* ScF₃(100) surface at a six-coordinate site, reaction ScBr2* + F* + SiBr4(g) → ScBr3* + SiFBr3(g) at a top Sc atom (originally bonded to 6 F), cell area 1.62 nm²: HSE06-D3(BJ)//r2SCAN+rVV10 (remark: not checked against measurements; a state may be metastable) reaction energy of the ligand's uptake 0.27 eV
* diamond(100)-(2×1), with one H on each dimer atom, after replacing 15.8 H per nm² by F, cell area 1.01 nm²: rev-vdW-DF2//r2SCAN+rVV10 (remark: r2SCAN+rVV10 missed its lab check on level shifts) shift of the vacuum level from the unmodified surface (against the potential deep in the slab) 4.03 eV
* bare rutile TiO2(110), C atom (in C5H7O2; bonded to H and 2 C) of reacted acetylacetone (enol) (split into C5H7O2 (on Ti) and H (on O)), coverage 0.87 per nm²: HSE06 ΔSCF on r2SCAN+rVV10 geometries (remark: other products may be lower) core-level C 1s binding energy (from the vacuum level of the adsorbate-free surface, calibrated to one measured line) 290.11 eV
* subsurface B interstitial in Si-terminated C49-TiSi₂(021), axes a < c < b, 1.2 B atoms/nm², most stable site up to 2.37 Å deep: rev-vdW-DF2 (remark: the real surface would probably be partly covered by its own adatoms; metastable, as a structure with a displaced host atom lies lower) vibrational frequency of B in the fixed host (lowest of three modes) 495 cm⁻¹, vibrational frequency of B in the fixed host (middle of three modes) 663 cm⁻¹, vibrational frequency of B in the fixed host (highest of three modes) 774 cm⁻¹
* CH₃OH* dissociation into CH₃* and OH* on F-precovered Ru(0001) (11.8 F/nm²), A = 1.02 nm²: optB88-vdW//rev-vdW-DF2 (remark: not checked against measurements) reaction energy (each species adsorbed separately) 1.26 eV
* reaction HfHCp(NH)Cl* → HfHCp(NH)* + Cl* on Hf/N-terminated HfN(100): RPBE//rev-vdW-DF2 (remark: this method puts whole depositions too far uphill) reaction energy (each species adsorbed separately) -0.14 eV
* OH-terminated m-ZrO₂(1̄11) (4.5 bridging OH nm⁻²), C atom (bonded to 4 C) of intact adsorbed dicobalt hexacarbonyl tert-butylacetylene, surface coverage 0.75 nm⁻²: r2SCAN ΔSCF on r2SCAN+rVV10 geometries (remark: its lab check passed, but had no case like this; at best metastable, as a reacted form is lower; less sure, as electrons probably drifted into a level that the hole pulls down) core-level C 1s binding energy (from the vacuum level of the adsorbate-free surface, calibrated to one measured line) 290.55 eV
* reaction Ti(CH3)2Cp2* + H* → Ti(CH3)Cp2* + CH4* on N/Ti-terminated TiN(100): r2SCAN+rVV10//rev-vdW-DF2 (remark: the same calculation in rev-vdW-DF2 missed its lab check) activation barrier from the separately adsorbed reactants 0.87 eV
* hexagonal gallium mononitride, interstitial nitrogen paired with hydrogen in an interstitial position, total magnetic moment 1 μB for q = +1 and 0 μB for q = 0: HISS mass-weighted displacement ΔQ between the charge states (+1/0) 2.04 amu^½ Å, largest displacement of an atom between the charge states (+1/0) 0.25 Å
* 4H-carborundum, substitutional aluminum on the carbon site, 4H, Al displaced from the h C lattice site like an interstitial adjacent to a vacancy, +3 charge state, 2 unpaired electrons, no free-carrier scattering, defect density 1×10²⁰ /cm³: HSE06 (partly with r2SCAN force constants) + T-matrix and Boltzmann transport (remark: the same calculation in r2SCAN missed its lab check on dopants that give free carriers; leaves out scattering by the defect's spin or reorientation; from a small supercell, whose images affect the defect strongly) mean phonon-defect scattering rate from the mass change alone (2 THz) 0.021 ns⁻¹, mean phonon-defect scattering rate from the mass change alone (3 THz) 0.11 ns⁻¹, mean phonon-defect scattering rate from the mass change alone (4 THz) 0.38 ns⁻¹, mean phonon-defect scattering rate from the mass change alone (6 THz) 2.5 ns⁻¹, mean phonon-defect scattering rate from the mass change alone (8 THz) 16 ns⁻¹, mean phonon-defect scattering rate from the mass change alone (12 THz) 11 ns⁻¹
* Cu(CH₃) on Al/Cu-terminated θ-CuAl₂(101): rev-vdW-DF2 shortest bond from adsorbate Cu to surface Al 2.40 Å, shortest bond from adsorbate Cu to surface Cu 2.53 Å, shortest bond from adsorbate C to surface Al 2.07 Å, Cu-C bond length within the adsorbate 2.29 Å, longest C-H bond length within the adsorbate 1.12 Å
* palladium monosilicide (Pnma, orthorhombic), suspended 0.86 nm diameter [001]-oriented nanowire, 24-atom Pd₁₂Si₁₂ repeat unit, axial transport at 300 K, atomic-sphere projection: r2SCAN (remark: partly reconstructed from the ideal cut) share of the ballistic conductance (on the undercoordinated atoms) 85.0 %
* diamond-cubic germanium (Fd3̄m, cubic), substitutional rhodium dopant, ground-state configuration in each charge state: HSE06 relaxation volume (charge 0) -4.4 Å³, slope of the formation energy with tensile biaxial strain in the (001) plane (charge 0, minimum over orientations) -10 meV/%, slope of the formation energy with tensile biaxial strain in the (001) plane (charge 0, maximum over orientations) 44 meV/%, slope of the formation energy with tensile strain under uniaxial stress along [110] (charge 0, minimum over orientations) -49 meV/%, slope of the formation energy with tensile strain under uniaxial stress along [110] (charge 0, maximum over orientations) 39 meV/%
* CuAu-I ordered In₀.₅Ga₀.₅As (P4̄m2, tetragonal), substitutional zinc on the gallium site paired with substitutional silicon on the gallium site, atomically ordered alloy, global-minimum geometry for each charge state q: HSE06 (remark: not checked against measurements) change in formation energy at a hydrostatic volume change of -1.5% (charge 0) -29 meV, change in formation energy at a hydrostatic volume change of +1.5% (charge 0) 27 meV, change in formation energy at -2% biaxial strain in the (001) plane (charge 0) -37 meV, change in formation energy at +2% biaxial strain in the (001) plane (charge 0) 25 meV, change in formation energy at -1% strain under uniaxial stress along [100] of the tetragonal cell in the most favourable orientation (charge 0) -9 meV, change in formation energy at +1% strain under uniaxial stress along [100] of the tetragonal cell in the most favourable orientation (charge 0) 6 meV
* an O vacancy with added 2 F near the interface of amorphous HfO2 on amorphous InGaZnO4, 2.0 Å into the amorphous InGaZnO4 from interface 2: HSE06 (remark: one site in one model; not checked against measurements) binding energy (positive if bound) relative to 2 free F atoms (charge 0 before and after) 8.93 eV
* iridium(IV) oxide (P4₂/mnm, tetragonal), rutile-type, (001)[010] shear, all other stress components relaxed: PBEsol (remark: not checked against measurements) engineering shear strain at the peak stress 35 %
* gaseous BF(NH2), name: amidofluoroboron: binary-encounter-Bethe (BEB) theory on G0W0 levels//ωB97X-D3(BJ) (remark: not checked against measurements) total electron-impact ionization cross section at 10 eV 0.0881 Å², total electron-impact ionization cross section at 12 eV 0.277 Å², total electron-impact ionization cross section at 15 eV 0.717 Å², total electron-impact ionization cross section at 20 eV 1.62 Å², total electron-impact ionization cross section at 30 eV 3.32 Å², total electron-impact ionization cross section at 50 eV 4.94 Å²
* SiH₃SiH₂SiH₂ adsorbate on tetragonal WSi₂(112) (Si termination) precovered with CO at 9.6 nm⁻², A = 1.24 nm²: rev-vdW-DF2 (remark: the surface itself rearranges; the layer rearranges into a lower form than its reference; the layer has a lower arrangement that the search missed; the search may have missed a lower arrangement of the layer; may include a further rebuilding of the surface; the layer is metastable) net Bader charge on the adsorbate 0.30 e, work function change on adsorption -0.25 eV, highest harmonic wavenumber of the adsorbate 2193 cm-1
* abstraction reaction SiH(CH₃)₃ + CH₃ → Si(CH₃)₃ + CH₄ in the gas phase: r2SCAN-D4//ωB97X-D3(BJ) (remark: the same calculation in ωB97M-V missed its lab check on activation energies) activation enthalpy at 298 K (from separated reactants, doublet path) 24.7 kJ/mol
* SiH₂I₂(a) → SiHI₂(a) + H(a) on the Si-terminated (110) face of Mo₅Si₃: RPBE//rev-vdW-DF2 (remark: not checked against measurements) reaction energy (each species adsorbed separately) -0.80 eV
* zinc-blende gallium monoarsenide, substitutional tungsten on the gallium site, charge 0, spin 1/2, about D2d symmetry, nucleus: As with 4 Ga at 2.45 to 2.46 Å, 4.71 Å from the atom with the most spin, mean of 8 alike: HSE06 (remark: the ground state is unsure) quadrupole coupling eQVzz/h of ⁷⁵As -2.54 MHz, field-gradient asymmetry η 0.31, net spin on the atom (in its Voronoi cell) 0.003 electrons, net p spin on the atom (in its PAW sphere) 0.001 electrons
* amorphous Ga-Zn oxide (Ga:Zn = 1:5), O atom (of those within 4 Å) whose 1s level changes most at an O vacancy (charge 0): r2SCAN with half a core hole (remark: such values missed their lab check; a learned potential made the glass; some sites include a lasting rearrangement of the glass) shift of the onset of the O K-edge absorption (relative to the same atom without the defect, highest of 28 sites) -0.13 eV, scatter (1σ) of the shift of the onset of the O K-edge absorption (over 28 sites) 0.20 eV, shift of the onset of the O K-edge absorption (relative to the same atom without the defect, mean over the 8 sites where it's bonded to 1 Ga and 2 Zn) -0.42 eV, shift of the onset of the O K-edge absorption (relative to the same atom without the defect, mean over the 6 sites where it's bonded to 1 Ga and 3 Zn) -0.45 eV, shift of the onset of the O K-edge absorption (relative to the same atom without the defect, mean over the 3 sites where it's bonded to 3 Zn) -0.30 eV, shift of the onset of the O K-edge absorption (relative to the same atom without the defect, mean over the 9 sites where it's bonded to 4 Zn) -0.31 eV
* SiI₂CH₃ adsorbed on the (010) surface of ScSi with mixed Sc/Si termination (lattice parameters c < a < b): optB88-vdW//rev-vdW-DF2 (remark: the same calculation in rev-vdW-DF2 missed its lab check; some starts fell apart, so it may be short-lived) formation energy (against CH4(g), SiH4(g), HI(g) and H2(g)) -3.85 eV
* iridium (Fm3̄m, cubic), cleavage along a (100) plane decorated with H interstitials, 27.08 H atoms/nm² (2 per primitive in-plane cell), charge-neutral supercell, cleaved between atomic layers 1.92 Å apart: RPBE on rescaled r2SCAN geometries (remark: not checked against measurements; the guests by themselves already part the crystal) relaxed work of separation (both faces together) -0.125 J/m²
* SiH(CH₃)₃(a) → SiH(CH₃)₂(a) + CH₃(a) on Mo(110) precovered with 2.9 × 10¹⁴ (CH₃)₃CN/cm², A = 1.75 nm²: RPBE//rev-vdW-DF2 (remark: only an estimate, as no saddle converged; the clean surface's cell may differ in width) energy of the transition state less that on the clean surface, both relative to the gas 1.16 eV
* zirconium(III) nitride (Fm3̄m, cubic), bromine in an interstitial position, most stable site: Br substituting for N with the N atom pushed out, Br with 4 N and 6 Zr neighbours, N atoms relaxed off their lattice sites, HBr as Br source, H₂ released: PBEsol on rescaled r2SCAN geometries (remark: not checked against measurements; the small cell strains the interstitial, raising its energy) solution energy (without zero-point energy) 9.43 eV, solution energy (with zero-point energy from r2SCAN) 9.45 eV
* amorphous 4:1:1 indium-gallium-zinc oxide, O atom (of a hydroxyl; neighbours In at 2.23 Å (which has 5 O), In at 2.24 Å (6 O), In at 2.27 Å (6 O); H at 0.987 Å; 0.99 Å from the defect) at two interstitial H from a split H2 (charge 0; as one H on metal and a hydroxyl; the metals nearest to either H are In at 1.8 Å, In at 2.6 Å, In at 2.6 Å, In at 2.6 Å and In at 2.7 Å): HSE06 on r2SCAN geometries (remark: such values missed their lab check; a learned potential made the glass) quadrupole coupling C_Q of ¹⁷O -4.64 MHz, field-gradient asymmetry η 0.62
* amorphous 3:1:2 indium-gallium-zinc oxide, In atom (bonded to 6 O; 2.96 Å from the defect) at interstitial H (charge -1; as a hydroxyl; nearest metals Ga at 2.3 Å, Zn at 2.6 Å, In at 2.7 Å, Ga at 2.8 Å and In at 2.8 Å): HSE06 on r2SCAN geometries (remark: such values missed their lab check, which had only other elements; a learned potential made the glass; it may ionize in a larger cell; metals trap two of the electrons, and in HSE06 such forms are almost never as stable as charge +1) quadrupole coupling C_Q of ¹¹⁵In -128 MHz
* zinc-blende GaP (F-43m), Cd on Ga's site next to Mg on Ga's site, charge -1, spin 1/2, about Cs symmetry, nucleus: P with 3 Ga at 2.33 to 2.35 Å and 1 Mg at 2.48 Å, 3.89 Å from the atom with the most spin: PBEsol on HSE06 geometries net spin on the atom (in its Voronoi cell) 0.067 electrons
* fluorinated wurtzite ZnO(101̄0) slab, 11.9 F per nm², surface Zn atom (bonded to O and F, and to C of the adsorbate; 0.1 Å below the adsorbate-free surface's top heavy atom) beside reacted InMe3 (split into C2H6In (on F and O) and CH3 (on Zn)), surface coverage 0.75 nm⁻²: PBEsol ΔSCF on r2SCAN+rVV10 geometries (remark: its lab check passed, but had no case like this; the surface is metastable, as it has a lower form; other products may be lower) core-level Zn 2p3/2 binding-energy shift (relative to the substrate's own line) 0.65 eV
* nickel (Fm3̄m, cubic), diffusion of the Si_Ni-V_Ni complex, path: the lowest for long-range travel: PBEsol (remark: a rival form or path lies close; the same calculation in RPBE missed its lab check) migration volume (positive if pressure raises the barrier) 1.6 Å³, slope of the migration barrier with tensile biaxial strain in the (111) plane (minimum over orientations) -39 meV/%, slope of the migration barrier with tensile biaxial strain in the (111) plane (maximum over orientations) -12 meV/%, slope of the migration barrier with tensile strain under uniaxial stress along [100] (minimum over orientations) -78 meV/%, slope of the migration barrier with tensile strain under uniaxial stress along [100] (maximum over orientations) 30 meV/%
* the reactant complex of the gas-phase oxidative addition NbCp(CO)3 + HI → NbHCpI(CO)3, singlet: PBE0-D3(BJ)//ωB97X-D3(BJ) (remark: not checked against measurements) enthalpy at 298 K relative to the separated reactants -83.7 kJ/mol